BiAuOTe in Cmme, No. 67, at 3 GPa
functional: PBEsol+D3(BJ)
density of electronic states g(E) within roughly 0.2 eV on either side of the Fermi level: 0.027 states/eV per atom

Nb<sub>2</sub>HfC<sub>2</sub> in Immm, No. 71
functional: r2SCAN
density of electronic states g(E) within roughly 0.2 eV on either side of the Fermi level: 0.286 states/eV per atom
unscreened plasma energy averaged over polarisation directions: 4.144 eV
direction-averaged ρλ: 17.47 10⁻¹⁶ Ω m²

NiNb<sub>4</sub> in Fmmm, No. 69
functional: vdW-DF2
density of electronic states g(E) within roughly 0.2 eV on either side of the Fermi level: 1.161 states/eV per atom

Pd2Tl3 in P-3m1
functional: TM
density of electronic states g(E) within roughly 0.2 eV on either side of the Fermi level: 0.296 states/eV per atom

BaIrGe in P4/nmm, -3% biaxial strain in the (001) plane
functional: HLE17
density of electronic states g(E) within roughly 0.2 eV on either side of the Fermi level: 0.767 states/eV per atom

AgTiZr in I4mm, No. 107, -1% axial strain in the [100] direction
functional: LDA
density of electronic states g(E) within roughly 0.2 eV on either side of the Fermi level: 0.810 states/eV per atom
⟨v<sub>F</sub>⟩: 3.013 10⁵ m/s

Pd<sub>2</sub>TaHf<sub>3</sub> in P4mm, No. 99, fixed Hf<sub>3</sub>ZrPd<sub>2</sub> cell
functional: r2SCAN+rVV10
density of electronic states g(E) within roughly 0.2 eV on either side of the Fermi level: 0.639 states/eV per atom

PtRhIrTi in Pmmm, No. 47, -3% axial strain in the [100] direction
functional: HSE06
density of electronic states g(E) within roughly 0.2 eV on either side of the Fermi level: 0.301 states/eV per atom
⟨v<sub>F</sub>⟩: 7.237 10⁵ m/s
E<sub>strain</sub>: 14.97 meV atom⁻¹
uniaxial stress (tension positive): -10.89 GPa

Hg<sub>3</sub>K<sub>6</sub>O in C2/m, No. 12
functional: optPBE-vdW
density of electronic states g(E) within roughly 0.2 eV on either side of the Fermi level: 0.575 states/eV per atom

AlPd<sub>3</sub> in I4/mmm, No. 139
functional: LDA
density of electronic states g(E) within roughly 0.2 eV on either side of the Fermi level: 0.501 states/eV per atom
⟨v<sub>F</sub>⟩: 4.928 10⁵ m/s

InSnNi<sub>2</sub> in P4/mmm, No. 123
functional: optB88-vdW
density of electronic states g(E) within roughly 0.2 eV on either side of the Fermi level: 0.362 states/eV per atom
⟨v<sub>F</sub>⟩: 6.742 10⁵ m/s

Bi2Te3-type In<sub>2</sub>Te<sub>3</sub>
functional: r2SCAN-L
density of electronic states g(E) within roughly 0.2 eV on either side of the Fermi level: 0.250 states/eV per atom

AuSrP in P-6m2, No. 187
functional: SCAN
density of electronic states g(E) within roughly 0.2 eV on either side of the Fermi level: 0.129 states/eV per atom

SnAgAu in F-43m, No. 216
functional: HSE06
density of electronic states g(E) within roughly 0.2 eV on either side of the Fermi level: 0.308 states/eV per atom
⟨v<sub>F</sub>⟩: 13.41 10⁵ m/s

Mo2Ru3Ni in P-6m2, +2.25% shear strain between [11-20] and [1-100]
functional: HSE06
density of electronic states g(E) within roughly 0.2 eV on either side of the Fermi level: 0.597 states/eV per atom
spin polarization near E<sub>F</sub>: -0.30 %
maximum local spin moment: 0.968 μB

Pb2GeSn in P3m1, -2.4% biaxial strain in the (0001) plane
functional: PBEsol
density of electronic states g(E) within roughly 0.2 eV on either side of the Fermi level: 0.191 states/eV per atom
E<sub>strain</sub>: 9.923 meV atom⁻¹
average in-plane normal stress (+ tensile, − compressive): -1.953 GPa

Ag<sub>2</sub>NiLa<sub>3</sub> in P4/mmm, No. 123
functional: r2SCAN
density of electronic states g(E) within roughly 0.2 eV on either side of the Fermi level: 0.936 states/eV per atom
shear modulus (VRH average): 7.89 GPa
modulus of elasticity (Hill average): 22.63 GPa
C11: 74.28 GPa
C12: 44.26 GPa
C13: 50.66 GPa

LaTaC2 in R-3m
functional: r2SCAN
density of electronic states g(E) within roughly 0.2 eV on either side of the Fermi level: 0.245 states/eV per atom
⟨v<sub>F</sub>⟩: 4.612 10⁵ m/s
unscreened plasma energy averaged over polarisation directions: 3.091 eV
intraband plasma energy for polarisation parallel to the basal plane: 3.015 eV
c-axis unscreened plasma energy: 3.236 eV
direction-averaged ρλ: 25.96 10⁻¹⁶ Ω m²

Cu<sub>4</sub>Si in I4/m, No. 87, +0.75% axial strain in the [001] direction
functional: r2SCAN
density of electronic states g(E) within roughly 0.2 eV on either side of the Fermi level: 0.248 states/eV per atom
E<sub>strain</sub>: 0.232 meV atom⁻¹
uniaxial stress (tension positive): 0.802 GPa

AlFe<sub>2</sub>Zr<sub>2</sub> in Immm, No. 71, +1.5% axial strain in the [100] direction
functional: v2-sregTM
density of electronic states g(E) within roughly 0.2 eV on either side of the Fermi level: 0.698 states/eV per atom

BaMg2AgIn in I4mm
functional: r2SCAN
density of electronic states g(E) within roughly 0.2 eV on either side of the Fermi level: 0.776 states/eV per atom
unscreened plasma energy averaged over polarisation directions: 4.704 eV
intraband plasma energy for polarisation parallel to the basal plane: 4.815 eV
c-axis unscreened plasma energy: 4.472 eV
direction-averaged ρλ: 13.10 10⁻¹⁶ Ω m²
bulk resistivity × MFP, basal plane: 11.36 10⁻¹⁶ Ω m²

IrRu in P4/nmm, No. 129, fixed RuNi cell
functional: LDA
density of electronic states g(E) within roughly 0.2 eV on either side of the Fermi level: 0.720 states/eV per atom
⟨v<sub>F</sub>⟩: 7.600 10⁵ m/s

VHfB<sub>2</sub> in Amm2, No. 38
functional: WC
density of electronic states g(E) within roughly 0.2 eV on either side of the Fermi level: 0.430 states/eV per atom
⟨v<sub>F</sub>⟩: 3.902 10⁵ m/s

Al<sub>2</sub>CuNiPt<sub>2</sub>Ti<sub>2</sub> in P-4m2, No. 115, at 10 GPa
functional: optB86b-vdW
density of electronic states g(E) within roughly 0.2 eV on either side of the Fermi level: 0.615 states/eV per atom